Q: What does HSE06 give for the (100) surface of Ag2TeS (Cmc21) (11.1 Å film) (remark: doubtful: it includes the strain energy of another functional's geometry)?
A: The specific surface energy is 0.2 J m-2.

Task: estimate the SevenNet-0 (machine-learned potential) result for the gadolinium palladium silicide GdPd2Si (No. 62).
Answer: bulk modulus B 118 GPa

Q: What does MACE-MPA-0 (machine-learned potential) give for Ti4Ag3AuZn8 (I4/mmm)?
A: The Debye temperature from elastic constants is 304.4 K.

Q: What does PBEsol+D3(BJ) give for intermetallic Ca4Cu (No. 221) (remark: doubtful)?
A: The electronic DOS in a window of about ±0.4 eV centered on the Fermi energy is 1.057 states/eV per atom.

Q: What does r²SCAN give for the cesium potassium oxide CsKO2 (No. 15)?
A: The calculated largest eigenvalue gap in the neighborhood of the Fermi level is 2.531 eV and the calculated energy gap between occupied and unoccupied states is 2.531 eV.

Q: What does LDA give for the (110) surface of intermetallic Ba3Pd2Zn4 (No. 12) (film 8.3 angstroms in thickness)?
A: The calculated band gap is 0.0 eV.

Q: What does GGA-PBEsol give for a 2D slab of NbPo2H (No. 160) (2-layer-thick film)?
A: The calculated band gap is 0.7 eV.

Q: What does r²SCAN give for a neutral Cu interstitial in copper indium gallium oxide Cu2InGaO4 (No. 164) (32-site supercell, all Δμ = 0 relative to the elemental phases)?
A: The energy of formation is 2.9 eV.

Task: estimate the HSE06 result for the (101) surface of manganese iron boride Mn2FeB2 (No. 127) (film 6.4 angstroms in thickness).
Answer: calculated band gap 0.0 eV

Task: estimate the r²SCAN result for SnGe8C (Cm).
Answer: unit-cell parameter a 6.833 angstrom, b-axis lattice constant 3.946 angstrom and lattice parameter c 16.36 angstrom

Task: estimate the HSE06 result for Ti2MoWGe4Si4 (No. 21).
Answer: calculated band gap 0.0 eV

Task: estimate the HSEsol result for the (110) surface of intermetallic LaHfRh2 (No. 123) (film 9.2 angstroms in thickness) (remark: doubtful: it includes the strain energy of another functional's geometry).
Answer: specific surface energy 1.2 J m-2

Q: What does r²SCAN give for the (10-10) surface of Nb3CN2 (P-62m) (4.4 Å film)?
A: The specific surface energy is 2.9 J m-2.

Q: What does GGA-PBEsol give for the (010) surface of intermetallic La8AgCu2 (No. 12) (film 7.7 angstroms in thickness)?
A: The electronic DOS in a window of about ±0.2 eV centered on the Fermi energy is 1.505 states/eV per atom.

Task: estimate the HSE06 result for Pd substituting for Cu in YScAgCu (P4mm) (1 in 8).
Answer: electronic DOS in a window of about ±0.4 eV centered on the Fermi energy 0.588 states/eV per atom

Q: What does PET-OMAD-S (machine-learned potential) give for a neutral In interstitial in intermetallic Sr2In (No. 157) (Sr-rich limit, 27-atom supercell)?
A: The energy of formation is 0.3 eV.